{"compound": "amorphous indium gallium oxide with an atomic In:Ga ratio of 1:2", "system": "O atom (bonded to 3 Ga; 3.71 Å from the defect) at interstitial H (charge -1; as a hydroxyl; nearest metals Ga at 2.5 Å, In at 2.7 Å, Ga at 2.8 Å, Ga at 3.0 Å and In at 3.1 Å)", "method": "r2SCAN", "remark": "such values missed their lab check; a learned potential made the glass; metals trap two of the electrons, and in HSE06 such forms are almost never as stable as charge +1", "oxygen-17 quadrupolar coupling C_Q [MHz]": 5.81, "electric field gradient asymmetry parameter": 0.19}
{"compound": "amorphous InGaZnO_x (In/Ga/Zn molar ratio 1/3/6)", "system": "O atom (bonded to 1 In, 1 Ga and 1 Zn at 1.82 to 2.06 Å) (the 2nd highest in coupling of 3 such), defect-free, quenched sample 7", "method": "r2SCAN", "remark": "such values missed their lab check; a learned potential made the glass", "oxygen-17 quadrupolar coupling C_Q [MHz]": 5.41, "electric field gradient asymmetry parameter": 0.21}
{"compound": "amorphous InGaZnO_x (In/Ga/Zn molar ratio 5/1/3)", "system": "O atom (bonded to 3 In and 1 Zn; 3.64 Å from the defect) at an O vacancy (charge +2; the missing O was bonded to 2 In and 2 Zn; nearest metals Zn at 2.4 Å, In at 2.6 Å, Zn at 2.6 Å, In at 2.7 Å and In at 3.3 Å)", "method": "HSE06 on r²SCAN geometries", "remark": "such values missed their lab check; a learned potential made the glass; includes a lasting rearrangement of the glass; the sign means little, as η is near 1", "oxygen-17 quadrupolar coupling C_Q [MHz]": 3.77}
{"compound": "amorphous In-Ga-Zn oxide (In:Ga:Zn = 3:1:2)", "system": "O atom (bonded to 3 In and 1 Ga; 2.87 Å from the defect) at interstitial H (charge -1; as a hydroxyl; nearest metals Ga at 2.4 Å, Ga at 2.5 Å, In at 2.6 Å, In at 2.7 Å and Zn at 3.2 Å)", "method": "LAK on r²SCAN geometries", "remark": "such values missed their lab check; a learned potential made the glass; it may ionize in a larger cell; metals trap two of the electrons, and in HSE06 such forms are almost never as stable as charge +1", "oxygen-17 quadrupolar coupling C_Q [MHz]": -1.12}
{"compound": "amorphous gallium zinc oxide with an atomic Ga:Zn ratio of 1:5", "system": "O atom (bonded to 2 Ga and 1 Zn; 2.99 Å from the defect) at interstitial H (charge -1; as a hydroxyl; nearest metals Zn at 2.5 Å, Zn at 2.5 Å, Zn at 3.3 Å, Zn at 3.4 Å and Zn at 3.6 Å)", "method": "r2SCAN", "remark": "such values missed their lab check; a learned potential made the glass; it may ionize in a larger cell; metals trap two of the electrons, and in HSE06 such forms are almost never as stable as charge +1", "oxygen-17 quadrupolar coupling C_Q [MHz]": 5.64, "electric field gradient asymmetry parameter": 0.56}
{"compound": "amorphous indium zinc oxide with an atomic In:Zn ratio of 1:2", "system": "O atom (bonded to 2 In and 2 Zn; 3.35 Å from the defect) at an O vacancy holding one H (charge -1; as H on metal; the missing O was bonded to 4 Zn; nearest metals Zn at 1.8 Å, Zn at 1.8 Å, Zn at 2.0 Å, Zn at 2.1 Å and Zn at 2.9 Å)", "method": "LAK on r²SCAN geometries", "remark": "such values missed their lab check; a learned potential made the glass; it may ionize in a larger cell; metals trap two of the electrons, and in HSE06 such forms are almost never as stable as charge +1; the sign means little, as η is near 1", "oxygen-17 quadrupolar coupling C_Q [MHz]": 2.05}
{"compound": "non-crystalline InGaZnO4", "system": "O atom (bonded to 1 In, 1 Ga and 1 Zn; 3.53 Å from the defect) at an O vacancy holding one H (charge -1; as H on metal; the missing O was bonded to 1 In, 2 Ga and 1 Zn; nearest metals Ga at 1.5 Å, Zn at 1.7 Å, In at 2.4 Å, Ga at 2.5 Å and Ga at 2.9 Å)", "method": "r2SCAN", "remark": "such values missed their lab check; a learned potential made the glass; it may ionize in a larger cell; metals trap two of the electrons, and in HSE06 such forms are almost never as stable as charge +1", "oxygen-17 quadrupolar coupling C_Q [MHz]": 5.56, "electric field gradient asymmetry parameter": 0.25}
{"compound": "amorphous indium zinc oxide with an atomic In:Zn ratio of 1:5", "system": "O atom (bonded to 4 Zn; 3.65 Å from the defect) at an O vacancy (charge +2; the missing O was bonded to 3 In and 1 Zn; nearest metals In at 2.3 Å, In at 2.4 Å, In at 2.7 Å, Zn at 2.8 Å and Zn at 3.2 Å)", "method": "HSE06 on r²SCAN geometries", "remark": "such values missed their lab check; a learned potential made the glass; the sign means little, as η is near 1", "oxygen-17 quadrupolar coupling C_Q [MHz]": -2.29}
{"compound": "amorphous InGaZnO_x (In/Ga/Zn molar ratio 2/1/3)", "system": "O atom (bonded to 1 In, 1 Ga and 1 Zn; to 2 In, 1 Ga and 1 Zn without the defect; 2.39 Å from the defect) at an O vacancy holding two H (charge 0; as two H on metals; the missing O was bonded to 4 In; nearest metals In at 2.2 Å, In at 2.3 Å, In at 2.4 Å, In at 2.8 Å and Zn at 3.0 Å)", "method": "HSE06 on r²SCAN geometries", "remark": "such values missed their lab check; a learned potential made the glass", "oxygen-17 quadrupolar coupling C_Q [MHz]": 5.31}
{"compound": "amorphous InGaZnO_x (In/Ga/Zn molar ratio 2/1/2)", "system": "O atom (bonded to 2 In, 1 Ga and 1 Zn at 1.86 to 2.20 Å), defect-free, quenched sample 5", "method": "HSE06 on r²SCAN geometries", "remark": "such values missed their lab check; a learned potential made the glass", "oxygen-17 quadrupolar coupling C_Q [MHz]": 1.64}
{"compound": "amorphous gallium zinc oxide with an atomic Ga:Zn ratio of 2:1", "system": "O atom (bonded to 2 Ga and 2 Zn at 1.91 to 2.10 Å), defect-free, quenched sample 7", "method": "r2SCAN", "remark": "such values missed their lab check; a learned potential made the glass", "oxygen-17 quadrupolar coupling C_Q [MHz]": 3.18, "electric field gradient asymmetry parameter": 0.49}
{"compound": "amorphous InGaZnO_x (In/Ga/Zn molar ratio 10/1/1)", "system": "O atom (bonded to 2 In and 1 Ga at 1.81 to 2.11 Å) (the higher in coupling of 2 such), defect-free, quenched sample 5", "method": "HSE06 on r²SCAN geometries", "remark": "such values missed their lab check; a learned potential made the glass", "oxygen-17 quadrupolar coupling C_Q [MHz]": 5.35}
{"compound": "amorphous indium gallium oxide with an atomic In:Ga ratio of 3:1", "system": "O atom (bonded to 3 In; 1.54 Å from the defect) at interstitial H (charge -1; as a hydroxyl; nearest metals Ga at 2.3 Å, In at 2.7 Å, In at 2.8 Å, In at 2.9 Å and In at 3.1 Å)", "method": "LAK on r²SCAN geometries", "remark": "such values missed their lab check; a learned potential made the glass; metals trap two of the electrons, and in HSE06 such forms are almost never as stable as charge +1; includes a lasting rearrangement of the glass", "oxygen-17 quadrupolar coupling C_Q [MHz]": 4.47}
{"compound": "amorphous InGaZnO_x (In/Ga/Zn molar ratio 2/3/1)", "system": "O atom (neighbours Ga at 1.82 Å (which has 4 O), Ga at 1.87 Å (4 O), Ga at 2.00 Å (4 O); 2.47 Å from the defect) at an O vacancy holding one H (charge -1; as H on metal; the missing O was bonded to 1 In, 2 Ga and 1 Zn; nearest metals In at 1.6 Å, Ga at 2.0 Å, Ga at 2.1 Å, Zn at 2.7 Å and Ga at 3.5 Å)", "method": "r2SCAN", "remark": "such values missed their lab check; a learned potential made the glass; it may ionize in a larger cell; metals trap two of the electrons, and in HSE06 such forms are almost never as stable as charge +1", "oxygen-17 quadrupolar coupling C_Q [MHz]": 5.90, "electric field gradient asymmetry parameter": 0.74}
{"compound": "amorphous indium gallium oxide with an atomic In:Ga ratio of 2:1", "system": "O atom (bonded to 2 In and 1 Ga; to 3 In and 1 Ga without the defect; 2.89 Å from the defect) at an O vacancy (charge +2; the missing O was bonded to 2 In and 1 Ga; nearest metals In at 2.0 Å, In at 2.1 Å, Ga at 2.4 Å, In at 2.9 Å and Ga at 3.4 Å)", "method": "r2SCAN", "remark": "such values missed their lab check; a learned potential made the glass; includes a lasting rearrangement of the glass", "oxygen-17 quadrupolar coupling C_Q [MHz]": 4.27, "electric field gradient asymmetry parameter": 0.58}
{"compound": "amorphous indium gallium oxide with an atomic In:Ga ratio of 1:1", "system": "O atom (bonded to 2 In and 1 Ga; 3.91 Å from the defect) at interstitial H (charge -1; as a hydroxyl; nearest metals In at 2.4 Å, Ga at 2.6 Å, In at 2.8 Å, Ga at 3.1 Å and Ga at 3.3 Å)", "method": "LAK on r²SCAN geometries", "remark": "such values missed their lab check; a learned potential made the glass; metals trap two of the electrons, and in HSE06 such forms are almost never as stable as charge +1", "oxygen-17 quadrupolar coupling C_Q [MHz]": 5.21}